We ran HSE on GaCuC4N4 in P-43m (remark: doubtful) and found that its hole mass (harmonic mean over directions) is 6.120 m_e.

We ran r²SCAN on VNiLa2O6 in R-3 (at 1.5 GPa) and found that its largest spin moment on one atom is 1.638 μB.

We ran GGA-PBEsol on In3Co3Ni2 in P-62m and found that its density of states within about 0.2 eV of the Fermi level is 1.073 states/eV per atom, its spin polarisation near the Fermi level is -68.55 % and its largest spin moment on one atom is 1.221 μB.

We ran r²SCAN on AgY5Se8 in I-4 and found that its median energy of the optical transitions is 4.667 eV.

When UIrSi in Pnma (+1% biaxial strain in the (001) plane) is calculated with MACE-MPA-0 (machine-learned potential), the energy relative to the unstrained cell is 1.614 meV/atom and the mean in-plane stress, positive in tension is 1.399 GPa.

When InGaSe2 in Fd-3m is calculated with PET-OMat-S (machine-learned potential), the shear modulus (Hill average) is 20.20 GPa, the Young's modulus (Hill average) is 51.66 GPa, the highest zone-centre vibration of the computed cell is 151.8 cm⁻¹, the energy relative to the P4/mmm order is -23.68 meV/atom, the Poisson's ratio (Hill average) is 0.278 and the longitudinal speed of sound in a polycrystal is 3.349 km/s.

We ran vdW-DF-C09 on Ba6AlSnSb in P-6 and found that its calculated band gap is 0.00 eV.

We ran TASK on antifluorite dimagnesium carbide and found that its hole mass (harmonic mean over directions) is 0.695 m_e.